Simulation summary

| formula | space group | system | theory | remark | result |
|---|---|---|---|---|---|
| In4Ag2Au3 | P3m1 | Ag_Au[0] defect (next to 1 Ag and 7 In), relative to the pure elements, supercell of 36 atoms | optB88-vdW | doubtful: it includes the strain energy of another functional's geometry | formation enthalpy 0.71 eV |
| Al3GaN4 | R3m | As_N defect (site 6 of 8), As doping level: 12.5% | r²SCAN | - | a 3.136 Å; lattice constant c 66.11 Å; ⟨d⟩ from the doped site to its 4 NNs 2.526 Å; relative change in volume per atom 9.999 % |
| arsenic telluride | - | Cl_Te defect (3-fold site) in a sheet, Cl doping level: 16.7% | LDA | doubtful | workfunction 5.15 eV |
| Cu2NiCo | P2/m | Zn_Cu defect (next to 2 Co, 6 Cu and 4 Ni), Zn doping level: 25% | PBEsol | - | DOS within ~0.4 eV of E_F 0.940 states/eV per atom; spin polarization near the Fermi level -49.75 %; total spin magnetic moment of the cell 3.377 μB; maximum spin magnetic moment on a single atom 1.524 μB |
| SnTaTi2 | P4/mmm | - | r²SCAN | - | V/N 18.1 Å³/atom |
| orthorhombic calcium metagermanate perovskite (001) | - | thickness t = 10.5 Å | r²SCAN | doubtful: it includes the strain energy of another functional's geometry | surface energy σ 1.34 J/m^2 |
| RhHgF6 | R-3 | - | AM05 | - | maximum spin magnetic moment on a single atom 0.625 μB |
| InZr2N | P21/m | O_N defect, 1/8 substitution | PBEsol | - | DOS within ~0.4 eV of E_F 0.533 states/eV per atom |
| VTiW2O8 (010) | Imm2 | thickness t = 10.1 Å | HSE06 | - | DOS within ~0.2 eV of E_F 0.085 states/eV per atom; spin polarization near the Fermi level 26.96 %; maximum spin magnetic moment on a single atom 1.608 μB |
| YCaSe2 | P4/mmm | - | MACE-MPA-0 (machine-learned potential) | - | shear modulus (VRH average) 38.85 GPa; polycrystalline Young's modulus (Hill) 96.39 GPa; elastic tensor component C11 109.1 GPa; elastic tensor component C12 57.01 GPa; elastic tensor component C13 20.40 GPa; elastic tensor component C33 143.2 GPa |
| HgSnS2 (001) | P-1 | thickness t = 9.2 Å | r2SCAN+SOC | doubtful: it includes the strain energy of another functional's geometry | surface energy σ 0.46 J/m^2 |
| Cd4SnSe5 | I4/mmm | (100) surface, 6.0 Å film | HSE06 | - | calculated band gap 0.00 eV |